Simulation summary

Within r²SCAN, MnFeHfN3 (Pnma, #62) is found to have a magnetic moment of 0.0 μB per atom.
ThCr2Ge2 (I4/mmm, #139) was studied in PBEsol, where its magnetic moment equals 0.0 μB per atom.
Within r²SCAN, La2MoO6 (R-3, #148) is found to have a magnetic moment of 0.0 μB per atom.
Within r²SCAN, CaCuZnMnSe4 (P3m1, #156) is found to have a magnetic moment of 0.0 μB per atom.
Within r²SCAN, Mg3IrO6 (R-3) (remark: the magnetic order is undecided) is found to have a magnetic moment of 0.0 μB per atom.
Within r²SCAN, AlTi2N3 (R3m, #160) is found to have a magnetic moment of 0.0 μB per atom.
Within r²SCAN, NiZrWN4 (I4/mcm, #140) is found to have a magnetic moment of 0.0 μB per atom.
Within r²SCAN, NiZrN2 (C2/m) is found to have a magnetic moment of 0.0 μB per atom.
HfMnSiH (P4/nmm, #129) was studied in r²SCAN, where its magnetic moment equals 0.6 μB per atom.
Y6Co3Ni (Cm) was studied in r²SCAN, where its magnetic moment equals 0.0 μB per atom.
Within r²SCAN+rVV10, Mg3In2Te6 (C2, #5) is found to have a magnetic moment of 0.0 μB per atom.
Within r²SCAN, ScAlTiO5 (Pnnm) is found to have a magnetic moment of 0.0 μB per atom.
Within r²SCAN, YCuTe2 (P3m1, #156) is found to have a magnetic moment of 0.0 μB per atom.
Within r²SCAN, Y2Sc3Ni3 (P21/c, #14) is found to have a magnetic moment of 0.0 μB per atom.
Within r²SCAN+rVV10, ZrAu2AsP (P3m1, #156) is found to have a magnetic moment of 0.0 μB per atom.
Within r²SCAN, CuGa3O6 (Pmna) is found to have a magnetic moment of 0.0 μB per atom.
Li3As (P63/mmc, #194) was studied in r²SCAN+rVV10, where its magnetic moment equals 0.0 μB per atom.
Within r²SCAN+rVV10, BaGe2Te3 (R-3c, #167) is found to have a magnetic moment of 0.0 μB per atom.
Within r²SCAN, Sr2Co2N3 (P-4m2) is found to have a magnetic moment of 0.0 μB per atom.
TaNb2O5 (P21/m, #11) was studied in r²SCAN, where its magnetic moment equals 0.0 μB per atom.
Within r²SCAN+rVV10, Sn2Sb2Te5 (P-3m1, #164) is found to have a magnetic moment of 0.0 μB per atom.
Within r²SCAN+rVV10, MgMnTa2Se6 (P3) (remark: the magnetic order is undecided) is found to have a magnetic moment of 0.1 μB per atom.
RuSi2O6 (C2/c, #15) was studied in r²SCAN, where its magnetic moment equals 0.0 μB per atom.
Au2MoO4(CO2) (I-42m) was studied in r²SCAN+rVV10, where its magnetic moment equals 0.0 μB per atom.